When a surface Rh atom (bonded to 9 Rh, and to N and Al of the adsorbate; 0.2 Å above the adsorbate-free surface's top heavy atom; one of 3 alike) beside intact adsorbed Al(NMe2)3 on bare Rh(111) slab (areal coverage of 1.01 per square nanometer) is calculated with PBEsol ΔSCF on r²SCAN+rVV10 geometries (remark: its lab check passed, but had no case like this), the Rh 3d5/2 binding energy (referenced to the Fermi level, calibrated to one measured line) is 307.11 eV and the Rh 3d5/2 BE shift from the substrate signal is -0.11 eV.